- the reaction Ru(CH3)Cp(CO)2* → Ru(cyclo[CCHCHCHCH])(CH3)(CO)2* + H* on Ru(0001) precovered with 10.1 H per nm², 1.59 nm² cell: rev-vdW-DF2 (remark: the search may have missed a lower arrangement of the layer) transition-state C–H bond length for the bond being broken 1.49 Å, absolute value of the transition-state imaginary frequency, frozen slab 857 cm^-1, Bader charge on the adsorbate in the transition state (net) -0.98 e, ZPE(TS) − ZPE(reactant state) -0.19 eV
- the reaction dmap* → CH3N(CH3)CH2C(CH3)O* + H* on Al/Cu-terminated θ-CuAl2(101), dmap: 1-dimethylamino-2-propoxide: rev-vdW-DF2 (remark: the barrier may be too low, as DFT didn't follow the whole path) transition-state C–H bond length for the bond being broken 2.13 Å, absolute value of the transition-state imaginary frequency, frozen slab 123 cm^-1, Bader charge on the adsorbate in the transition state (net) -1.02 e, ZPE(TS) − ZPE(reactant state) -0.21 eV
- CHCCHCHCHC(ads) → CCHCHCHCC(ads) + H(ads) on RuAl(110) with mixed Al/Ru termination: rev-vdW-DF2 transition-state C–H bond length for the bond being broken 1.44 Å, absolute value of the transition-state imaginary frequency, frozen slab 685 cm^-1, Bader charge on the adsorbate in the transition state (net) -1.27 e, ZPE(TS) − ZPE(reactant state) -0.13 eV